Calculated properties

We ran DFT-HSE06 on a substitutional Zn impurity at the Al site in Al$_4$Ni$_3$Co (Cmmm) (Zn doping level: 4.17%) and found that its DOS within ~0.4 eV of E$_F$ is 0.223 states/eV per atom, its electron spin polarization in an energy window around E$_F$ is -0.09 % and its maximum site-projected spin moment is 1.465 μB.
When a substitutional Cu impurity at the Co site in CoHfSi (P4/nmm) (1 out of 8) is calculated with DFT-r2SCAN, the DOS within ~0.4 eV of E$_F$ is 0.576 states/eV per atom.
We ran DFT-PBEsol on a neutral Sb-on-Sc antisite defect (site 2 of 3) in Sc$_5$Sb$_4$Se (Immm) (30-atom simulation cell) and found that its DOS within ~0.4 eV of E$_F$ is 0.286 states/eV per atom.
When Pd substituting for Ti in A15 Ti3Ir (Pm-3n) (1 in 24) is calculated with DFT-r2SCAN, the DOS within ~0.4 eV of E$_F$ is 1.151 states/eV per atom.
We ran DFT-PBEsol on cubic Laves phase Ru$_2$Pu and found that its DOS within ~0.4 eV of E$_F$ is 2.236 states/eV per atom, its electron spin polarization in an energy window around E$_F$ is 60.01 % and its maximum site-projected spin moment is 4.572 μB.
We ran r²SCAN+rVV10+SOC on a substitutional F impurity at the N site (next to 3 Hf and 3 Sc) in Hf$_2$Sc$_3$N$_4$ (C2/m) (1 out of 12) and found that its DOS within ~0.4 eV of E$_F$ is 0.323 states/eV per atom.
We ran DFT-PBEsol on a substitutional Y impurity at the La site in Ni$_9$La$_2$Si (Cmmm) (1 out of 6) and found that its DOS within ~0.4 eV of E$_F$ is 0.934 states/eV per atom.
When Ti4Fe5Al (P4/mmm) is calculated with AM05, the DOS within ~0.4 eV of E$_F$ is 0.679 states/eV per atom.
When a substitutional Nb impurity at the Zr site (site 2 of 3) in Al$_2$W$_3$Zr$_3$C$_4$ (P3m1) (1 out of 12) is calculated with HSE03, the DOS within ~0.4 eV of E$_F$ is 0.351 states/eV per atom.
We ran rMS-RPBEl on a substitutional Be impurity at the Ge site in Hf$_2$Ge (I4/mcm) (Be doping level: 12.5%) and found that its DOS within ~0.4 eV of E$_F$ is 0.596 states/eV per atom.
We ran DFT-PBEsol on NiRh$_4$Fe (Pm) and found that its DOS within ~0.4 eV of E$_F$ is 1.371 states/eV per atom, its electron spin polarization in an energy window around E$_F$ is 8.93 % and its maximum site-projected spin moment is 2.849 μB.
We ran DFT-HSE06 on a neutral W vacancy defect (site 3 of 3) in VW$_3$S$_5$Se$_3$ (Pm) (24-atom simulation cell) and found that its DOS within ~0.4 eV of E$_F$ is 0.245 states/eV per atom.